Simulation summary

Compound & System & Theory & Remark & Result \\
\hline
hydroxylated m-HfO2(-111) slab with 2.3 singly coordinated and 2.3 bridge-bonded OH groups per nm² of surface & Hf atom (in C12H30HfN3; bonded to 3 N and C, and to 2 O of the surface) of the adsorbed product of the step O-H* + Hf(NEt2)4 → O-Hf(NEt2)3* + HNEt2, 0.76 nm⁻² coverage & r2SCAN+rVV10 & the product may have lower forms & shortest bond length Hf-N 2.06 Å; longest bond length Hf-N 2.21 Å; bond length Hf-C 2.50 Å; shortest bond length Hf-O (to the surface) 1.93 Å; longest bond length Hf-O (to the surface) 2.24 Å; height above the adsorbate-free surface's top heavy atom 0.9 Å \\
α-cristobalite SiO2(101) surface with 4.9 single silanol groups per nm² & Hf atom (in C9H24HfN3O3; bonded to 3 N, and to 2 O of the surface) of the adsorbed product of the step O-Hf(NEtMe)3* + O3 → O-Hf(NEtMe)2(NMeCHMe-OOOH)* (earlier: Hf(NEtMe)4 binds at O-H and loses NEtMe as HNEtMe), 0.61 nm⁻² coverage & r2SCAN+rVV10 & the product may have lower forms & shortest bond length Hf-N 2.03 Å; longest bond length Hf-N 2.11 Å; shortest bond length Hf-O (to the surface) 2.01 Å; longest bond length Hf-O (to the surface) 2.49 Å; height above the adsorbate-free surface's top heavy atom 1.4 Å \\